Simulation summary

Crystal, Symmetry, Case, Method, Energy of substitution [eV]
GaAlS3, R32, "Sb substituting for S (site 1 of 2), 1 in 24", DFT-PBEsol, 3.1